r2SCAN+rVV10//rev-vdW-DF2 run on bond-breaking step MoO2F2* → MoO2F* + F* on aluminum-precovered molybdenum (110), 14.3 Al nm⁻², 1.12 nm² surface supercell (remark: the same calculation in rev-vdW-DF2 missed its lab check on clean surfaces' barriers) finished: energy of the transition state relative to the gas-phase reactant = -4.02 eV, energy of the transition state less that on the clean surface, both relative to the gas = 0.09 eV
r2SCAN+rVV10//rev-vdW-DF2 run on decomposition of surface-bound HCOOH to surface-bound COOH and H on Ru(0001) with 2.0 coadsorbed CH2CHCHCH2 per nm², 1.02 nm² surface supercell (remark: the same calculation in rev-vdW-DF2 missed its lab check on clean surfaces' barriers; any barrier to entering the layer is left out) finished: energy of the transition state relative to the gas-phase reactant = -0.87 eV
r2SCAN+rVV10//rev-vdW-DF2 run on reaction Ir(cod)(Cp)* → Ir(cod)* + (Cp)* on Ir(111) precovered with 5.6 CO per nm², 1.61 nm² cell, cod: 1,5-cyclooctadiene (remark: the same calculation in rev-vdW-DF2 missed its lab check on clean surfaces' barriers; the path may rise further; any barrier to entering the layer is left out; only an estimate, as no saddle converged) finished: energy of the transition state relative to the gas-phase reactant = -0.97 eV